c-Si (Fd-3m) containing 1.5×10²¹ Se atoms per cm³ on lattice sites (3.12 at.%), periodic array of neutral dopants, at the undoped r2SCAN lattice, site symmetry -43m / r²SCAN (remark: not checked against measurements) / average bond length around Se: 2.543 Å / displacement Δr of Se relative to the host lattice site: 0.00 Å / average first-shell distance around the replaced atom in the undoped lattice: 2.357 Å